DFT results

TPSS predicts that a neutral W-on-Nb antisite defect in TiNbWAl [F$\bar{4}$3m, no. 216] (32-atom supercell) has a density of states N(E) averaged over approximately E$_{F}$ ± 0.4 eV of 0.762 states/eV per atom.

DFT-PBEsol gives SrHfP$_{2}$ [R3m, no. 160] a mean atomic volume of 22 Å3/atom.

DFT (LDA) predicts that CaPdGe [P2$_{1}$/c, no. 14] has a density of states N(E) averaged over approximately E$_{F}$ ± 0.4 eV of 0.399 states/eV per atom.

DFT (r2SCAN) predicts that Se at the S position in MgZn$_{3}$S$_{4}$ [I$\bar{4}$2m, no. 121] (substitution level 1/16) has a unit-cell parameter a of 5.477 Å, a c of 10.92 Å, a ⟨d$_{NN}$⟩ (dopant site, 4-fold coordination) of 2.454 Å and a volumetric strain based on volume per atom of 0.992 %.

DFT-PBEsol predicts that Pb$_{6}$SSe$_{5}$ [C2/m, no. 12] has a formation energy per atom of -0.5 eV/atom.

DFT-PBEsol gives Co$_{4}$PdNi(11$\bar{2}$0) surface [P3m1, no. 156] (7.6 Å thick film) a magnetization M of 1.3 μB/atom.

WC predicts that neutral interstitial Ti in Sc$_{14}$HfTi [Amm2, no. 38] (32-atom supercell, referenced to the pure elements) (remark: doubtful: it includes the strain energy of another functional's geometry) has a defect formation enthalpy ΔH$_{f}$ of 0.8 eV.

DFT-PBEsol predicts that a neutral W-site vacancy in WNi$_{2}$ [P6/mmm, no. 191] (Ni-rich case, periodic cell with 36 atoms) has a defect formation enthalpy ΔH$_{f}$ of 3.6 eV.

DFT-PBEsol gives SrIrSi(001) surface [P2$_{1}$3, no. 198] (9.7 Å thick film) a density of states N(E) averaged over approximately E$_{F}$ ± 0.2 eV of 0.396 states/eV per atom.

DFT-PBEsol predicts that N at the O position in KRhO$_{2}$ [R$\bar{3}$m, no. 166] (12.5% N-doped) has a total spin magnetic moment of the cell of 1 Bohr magnetons and a largest local spin magnetic moment μ$_{spin}$ of 0.258 Bohr magnetons.

DFT (r2SCAN) gives a neutral W-site vacancy in TiTaWRu [P4mm, no. 99] (32-atom supercell, referenced to the pure elements) a defect formation enthalpy ΔH$_{f}$ of 2.7 eV.

SOGGA gives RhCo3Ni2 [Pm] a density of states N(E) averaged over approximately E$_{F}$ ± 0.4 eV of 1.139 states/eV per atom, an electron spin polarization in an energy window around E$_{F}$ of -46.99 % and a largest local spin magnetic moment μ$_{spin}$ of 1.786 Bohr magnetons.

MACE-MPA-0 (machine-learned potential) predicts that a neutral Y-site vacancy in Mg$_{3}$Y$_{3}$AgCuZn [P$\bar{6}$, no. 174] (27-atom supercell, referenced to the pure elements) has a defect formation enthalpy ΔH$_{f}$ of 2.3 eV.

mBEEF predicts that a (311) film of AuAl2 (about 13 Å thick, with In for the outermost Al) has a calculated energy gap of 0.0 eV.

DFT (LDA) predicts that a neutral Co vacancy in CoMoP2 [P63/mmc] (32-atom cell) has a density of states N(E) averaged over approximately E$_{F}$ ± 0.4 eV of 0.386 states/eV per atom.

hybrid DFT (HSE06) predicts that the (110) surface of LiZrRhPb [F-43m] (9.2 Å film) has an E$_{vac}$ − E$_{CBM}$ of 2.9 eV.

WC predicts that the (001) face of ordered In₀.₅Ga₀.₅AlO₃ [C2/c] (d_slab = 10.4 Å) (remark: doubtful: it includes the strain energy of another functional's geometry) has an E$_{surf}$ of 1.3 J/m^2.

PET-OMAD-S (machine-learned potential) predicts that a neutral C-site vacancy (next to 2 Nb, 2 Ta and 2 Ti) in TiNb$_{2}$TaC$_{4}$ [P4/mmm, no. 123] (32-atom supercell, referenced to the pure elements) has a defect formation enthalpy ΔH$_{f}$ of 0.6 eV.

hybrid DFT (HSE06) gives CsKPt$_{2}$O$_{4}$(010) surface [Amm2, no. 38] (7.6 Å thick film) (remark: doubtful: it includes the strain energy of another functional's geometry) an E$_{surf}$ of 0.1 J/m^2.

hybrid DFT (HSE06) predicts that CaAg$_{2}$GeS$_{4}$(100) surface [I222, no. 23] (10.2 Å thick film) has a calculated smallest direct gap of 1.803 eV.

DFT-PBEsol predicts that a neutral Ru vacancy in Mg3Ru [I4/mmm] (32-atom cell) has a density of states N(E) averaged over approximately E$_{F}$ ± 0.4 eV of 0.534 states/eV per atom.

DFT-PBEsol gives KNaLi$_{4}$Ag$_{2}$I$_{8}$ [Cm, no. 8] a formation energy per atom of -1.1 eV/atom.

HSE03+SOC predicts that BaPdZnSb$_{2}$(110) surface [P4/nmm, no. 129] (4.8 Å thick film) has a work function Φ of 3.5 eV.

AM05 predicts that Pt substituting for Zr in ZrO2 [P42/nmc] (1 in 16) (remark: doubtful: it includes the strain energy of another functional's geometry) has a substitution energy of 10.0 eV.

hybrid DFT (HSE06) gives Hf$_{2}$Ti$_{2}$C$_{3}$N(11$\bar{2}$0) surface [R$\bar{3}$m, no. 166] (6.3 Å thick film) a calculated energy gap of 0.0 eV.

DFT-PBEsol gives W$_{2}$Pt$_{4}$Ni$_{3}$ [C2/m, no. 12] a bulk modulus B$_{0}$ of 294 GPa.

HSE06+D3(BJ) gives a sheet of PdNb2S4Se2 [C2/m] (2 layers) a density of states N(E) averaged over approximately E$_{F}$ ± 0.2 eV of 0.141 states/eV per atom.

TASK gives RhGaSe$_{3}$ [P2$_{1}$/m, no. 11] (remark: doubtful) a reciprocal of the direction-averaged inverse hole effective mass of 1.890 m_e.

r²SCAN+rVV10 predicts that Tl at the Pb position in a sheet of PbZnSeTe (substitution level 1/9) (remark: doubtful: it includes the strain energy of another functional's geometry) has a substitution energy of 0.8 eV.

r²SCAN+rVV10 gives Cd at the Sn position in ilmenite ZnSnO$_{3}$ (substitution level 1/8) a substitution energy of 5.1 eV.

DFT-PBEsol predicts that VSnS$_{4}$(001) surface [P2$_{1}$/c, no. 14] (9.3 Å thick film) has a mean nearest-neighbor separation of 2.261 Å, a z$_{max}$ − z$_{min}$ of the slab's atomic positions of 9.133 Å and a min. internuclear distance of 2.076 Å.

hybrid DFT (HSE06) gives Nb$_{5}$Pd$_{4}$As$_{4}$ [I4/m, no. 87] (remark: doubtful: it includes the strain energy of another functional's geometry) a formation energy per atom of -0.7 eV/atom.